Mg3Y3Pt2Al in P31m | hybrid DFT (HSE06) | DOS within ~0.4 eV of E_F: 0.580 states/eV per atom
ScInN2 in Pmma | LAK | electron band mass: 0.42 m₀
SnRhCoSc in Pmmm, No. 47 | DFT (r2SCAN) | DOS within ~0.4 eV of E_F: 0.314 states/eV per atom | electron spin polarization in an energy window around E_F: 24.53 % | isotropic shear modulus μ (Hill approximation): 67.91 GPa | polycrystalline Young's modulus (Hill): 176.3 GPa | maximum local spin moment: 1.327 μ_B | mixing energy relative to ScCo2Sn and ScRh2Sn in the P4/mmm structure: -4.202 meV/atom
Mg3Ga2SnO8 in Cm, neutral Ga vacancy (site 2 of 2), 28-atom cell, from the pure elements | DFT (r2SCAN) | ΔE_f: 9.53 eV
Nb4MoTa3Hf4 in I4mm, No. 107 | DFT (r2SCAN) | DOS within ~0.4 eV of E_F: 1.303 states/eV per atom | mixing energy relative to HfTaNb and HfMoNb in the P4/nmm structure: 10.26 meV/atom
GaZr4C2P in P-6m2, No. 187 | mBEEF | DOS within ~0.4 eV of E_F: 0.365 states/eV per atom
BaCaSb in P4/nmm, (101) surface, 12.9 Å film | vdW-DF2 | workfunction: 3.27 eV
PtSnSe4 in P-3m1, No. 164 | HSE06+D3(BJ) | calculated HOMO-LUMO gap: 0.000 eV
In2S2Se, Sb on the Se site in a sheet, 25% Sb | DFT (r2SCAN) (remark: doubtful) | workfunction: 6.11 eV
ScYB4 in P6/mmm, No. 191, neutral Y-on-Sc antisite defect, 24-atom cell | DFT (r2SCAN) | average outward breathing displacement of the defect's nearest neighbours: 0.044 Å | largest atomic shift in the host crystal: 0.045 Å
NaGeBiTe3 in P3m1, No. 156 | MACE-MPA-0 (machine-learned potential) | isotropic shear modulus μ (Hill approximation): 15.88 GPa | polycrystalline Young's modulus (Hill): 40.62 GPa | C11: 57.26 GPa | C12: 18.85 GPa | C13: 20.52 GPa | C33: 43.22 GPa
NiMg11Sr in C2/m, No. 12 | MS0 | DOS within ~0.4 eV of E_F: 0.522 states/eV per atom
defect antifluorite CoLi6O4, As on the O site, 1 in 16 | r²SCAN+rVV10 | net spin magnetic moment per cell: 13 μ_B | maximum local spin moment: 2.583 μ_B
ZrGeO4 in I4_1/a, No. 88, Sc on the Ge site, 1 in 8 | hybrid DFT (HSE06) (remark: doubtful: the run may have ended in a false, metastable or unconverged electronic or spin state) | calculated largest eigenvalue gap in the neighborhood of the Fermi level: 5.256 eV | calculated HOMO-LUMO gap: 0.000 eV | maximum local spin moment: 0.127 μ_B
Mo3W2Nb in Cmmm, No. 65, (010)-oriented surface, 9.5 Å film | PET-MAD-S 1.6 (machine-learned potential) | surface energy γ: 3.81 J m⁻²
VNb5 in C2/m, No. 12, (010)-oriented surface, 20.4 Å film | DFT (r2SCAN) | workfunction: 4.62 eV
In6TiSc5 in Immm, No. 71, (001)-oriented surface, 19.9 Å film | DFT (r2SCAN) (remark: doubtful) | net magnetic moment μ: 0.29 Bohr magnetons per atom
PtNi3 in C2/m | PBEsol+SOC | DOS within ~0.2 eV of E_F: 1.560 states/eV per atom | maximum local spin moment: 0.684 μ_B | maximum absolute local orbital moment: 0.100 μ_B
Zn2Cd3Se2Te3 in Imm2, No. 44, (100)-oriented surface, 6.5 Å film | optB88-vdW | valence band maximum below the vacuum level: 5.30 eV
Hg2Zn3Se2Te3 in R3m, (11-20) surface, 6.5 Å film | DFT (PBEsol) | valence band maximum below the vacuum level: 5.27 eV
InAl3Se10 in P1, No. 1 | rev-vdW-DF2 | harmonic average of the effective mass of holes over crystal directions: 1.479 m₀ | mixing energy relative to In2Se5 and Al2Se5 in the Cc structure: 7.348 meV/atom
TaMn, (110) film, about 13 Å thick, with Ru for the outermost Mn | HSE12 | DOS within ~0.2 eV of E_F: 0.294 states/eV per atom
VWTaC3 in P3m1, (11-20) surface, 7.6 Å film | rev-vdW-DF2 | workfunction: 4.60 eV
AlInPSb in Cc, No. 9, (010)-oriented surface, 4.2 Å film | HISS+SOC | calculated bandgap energy: 2.46 eV